Computed values

We ran harmonic transition-state theory on r2SCAN+rVV10//rev-vdW-DF2 on the reaction Ni(acac)* → Ni* + acac* on Al-terminated NiAl(100) (acac: acetylacetonate) (remark: the same calculation in rev-vdW-DF2 missed its lab check on barriers; the saddle is mainly another motion than the bond's breaking) and found that its log10 of the forward rate constant in s⁻¹ (200 °C) is 9.9, its log10 of the forward rate constant in s⁻¹ (300 °C) is 10.4, its log10 of the forward rate constant in s⁻¹ (400 °C) is 10.7 and its log10 of the backward rate constant in s⁻¹ (300 °C, per site at unit coverages) is 8.9.

When V_O defect in the interface region of HfO2 on GaN(0001) (2.1 Å into the amorphous HfO2 from interface 2, the N face, (000-1), of GaN against HfO2, at a site bonded to 3 Hf) is calculated with HSE06 (remark: one site in one model; a lower structure may be missing; this method missed its lab check), the vertical level above valence band of GaN (charge +2 to +1) is 3.66 eV, the relaxation energy after the vertical transition (charge +2 to +1) is 1.15 eV, the vertical level above valence band of GaN (charge +1 to +2) is 1.23 eV, the relaxation energy after the vertical transition (charge +1 to +2) is 1.28 eV and the mass-weighted displacement ΔQ between the charge states (+2/+1) is 5.9 amu^½ Å.

We ran r2SCAN on HSE06 geometries on a Hf-on-Zr substitution neighboring a Nb-on-Zr substitution in monoclinic zirconium oxide (P2_1/c) (charge -1, spin 1, about C1 symmetry, nucleus: Nb with 7 O at 2.11 to 2.28 Å, part of the defect and with the most spin) (remark: not checked against measurements; the sign means little, as η is near 1) and found that its quadrupole coupling eQVzz/h of ⁹³Nb is 38.9 MHz.

When Ca and Si co-doped wurtzite AlN (16.7% and 16.7% of cation sites, respectively) ((0001) film at -3% biaxial strain, one quasi-random Al32Ca8Si8N48 cell, lowest unconstrained path found for polarization reversal in 48 formula units) is calculated with HSE06 on r2SCAN+rVV10 geometries, the theoretical band gap (at the transition state) is 3.8 eV.